Crystal	Symmetry	Theory	Vibrational free energy (50 K) [meV/atom]	Vibrational free energy (100 K) [meV/atom]	Vibrational free energy (200 K) [meV/atom]	Vibrational free energy (298 K) [meV/atom]	Vibrational free energy (600 K) [meV/atom]	Vibrational free energy (1000 K) [meV/atom]
SrNb5O8	P4/m	r²SCAN	61	60	50	33	-56	-231
hexagonal HgRb6S4	P63mc	r2SCAN+rVV10	19	11	-19	-61	-233	-521
orthorhombic Ru4TiBa10O20	Fmm2	r²SCAN	48	46	33	11	-97	-297
Ca(OH)2	P21/c	r²SCAN	157	156	150	137	69	-67
monoclinic AlTeO3F	P21/c	r²SCAN	73	72	64	50	-29	-188
rhombohedral RbHf2P3O12	R-3c	r²SCAN	87	85	75	58	-26	-188
orthorhombic ZnCdS2	Pna21	r²SCAN	35	31	12	-17	-149	-382
tetragonal Cu2Ca3O4Cl2	I4/mmm	r²SCAN	48	46	34	13	-92	-289